Computed values

crystal; system; functional; remark; mean adsorption energy per N atom, N taken from gaseous NH3 minus 3/2 H2, negative if exothermic [eV]
a layer of atomic N on the Si-terminated NbSi2(10-12) surface; 9.8 N atoms/nm²; rev-vdW-DF2; "this method missed its lab check on pure metals; the layer reconstructs the surface, and other reconstructions may be lower"; 0.01
Si/Ti-terminated Ti5Si3(0001) surface covered by a layer of N atoms; θ_N = 4.2 atoms/nm²; rev-vdW-DF2; "this method missed its lab check on pure metals; metastable, as a structure with one of the layer's atoms under the surface lies lower"; -0.90
a layer of atomic N on the Al-terminated Al3Ti(110) surface; 10.0 N atoms/nm²; rev-vdW-DF2; "this method missed its lab check on pure metals; the layer reconstructs the surface, and other reconstructions may be lower; metastable, as a structure with a displaced host atom lies over 1 eV lower"; -0.40